Simulation summary

1. Cr6Ga2GeCN2 [R-3m]: PBEsol+DMFT at 600 K with a fixed double counting proportion of states on the magnetic ions at the poorer edge of the DMFT band gap, defined as 0 if the gap is absent or set by a broad band 0.00 %
2. ZrNb5C6 [C2/m]: r2SCAN+DMFT at 600 K with a fixed double counting proportion of states on the magnetic ions at the poorer edge of the DMFT band gap, defined as 0 if the gap is absent or set by a broad band 0.00 %
3. calcium nickel nitride (CaNiN) [P4_2/mmc], u: 5.6, double counting: fixed, bands: pbesol, kelvin: 600: PBEsol+DMFT at 600 K with U = 5.6 eV and a fixed double counting proportion of states on the magnetic ions at the poorer edge of the DMFT band gap, defined as 0 if the gap is absent or set by a broad band 0.00 %
4. Sc2FeRu [Fm-3m], double counting: fixed, bands: r2scan, kelvin: 600: r2SCAN+DMFT at 600 K with a fixed double counting proportion of states on the magnetic ions at the poorer edge of the DMFT band gap, defined as 0 if the gap is absent or set by a broad band 0.00 %